Calculated properties

1. V₂O₅ (divanadium pentoxide) (Cc, no. 9): r2SCAN shifted to the HSE06 gap refractive index at 589 nm in a direction 56° from the a axis 2.33, b-axis refractive index at 589 nm 2.38, 589 nm refractive index for polarization 30° off the c-axis 2.49 [observed: V2O5 (Pmmn): refractive index 2.42]